Calculated properties

crystal; system; functional; remark; direct multiphonon-emission cross section for valence-band hole capture at 300 K, q = +2 [cm²]
m-hafnium oxide; N interstitial, total spin moment of 0 μB in the +3 charge state and 1 μB in the +2 charge state; r2SCAN + one-dimensional multiphonon theory with HSE06 coupling; "a lower electronic state was found; the host also self-traps holes; the repulsion is overstated; such values missed their lab check badly, and real capture can be far faster"; 2.4e-23